Simulation summary

1. Ga2NiLa [Cmmm, No. 65], pressure: 9 GPa: PET-OMAD-S (machine-learned potential) volume 17.5 Å³ per atom